DFT results

Q: What does HSE06 give for RbK5P2 (P3m1) (+1.5% biaxial strain in the (0001) plane)?
A: The cell volume per atom is 37.0 Å³ per atom.

Q: What does WC give for tetragonal Nb10CrRe (I4/mmm)?
A: The mean density of states in a window of roughly ±0.4 eV centred on EF is 1.119 states/eV per atom.

Task: estimate the PBEsol result for orthorhombic SnGeMo2O8 (Imm2) (remark: not the ground state).
Answer: alloy formation enthalpy from the I41md parent compounds SnMoO4 and GeMoO4 6.767 meV per atom, Poisson's ratio νH in the Hill approximation 0.303, longitudinal sound velocity vl (polycrystalline) 7.452 km s⁻¹, transverse acoustic velocity vT in polycrystalline form 3.960 km s⁻¹ and Debye temperature ΘD from the average sound velocity 591.4 K

Task: estimate the r2SCAN result for TiAu4Al3 (P4/mmm).
Answer: crystallographic density Dx 11.70 g/cm^3, mean nearest-neighbor separation 2.757 Å, lattice constant a 4.335 Å, unit cell dimension c 6.922 Å and average of the 8 shortest interatomic distances from the Au site 2.774 Å

Task: estimate the HSE06 result for GeSi3 (P-4m2) (at 2 GPa).
Answer: calculated minimum direct band gap 1.215 eV

Task: estimate the SevenNet-l3i5 (machine-learned potential) result for cubic MgScCu2 (Fm-3m) (ε_biax = +1% in the (111) plane).
Answer: cell volume per atom 16.2 Å³ per atom

Task: estimate the AM05 result for RhNiSi2 (P4mm).
Answer: calculated electronic band gap 0.00 eV

Q: What does r²SCAN+D3(BJ) give for 1T-TiTe2 (P-3m1) (+1.5% uniaxial strain along [1-100], other dimensions held)?
A: The mean density of states in a window of roughly ±0.2 eV centred on EF is 0.431 states/eV per atom, the avg. Fermi velocity vF is 3.827 10⁵ m/s, the E_strained − E_unstrained is 1.421 meV per atom and the σ_uniaxial (tensile > 0) is 1.214 GPa.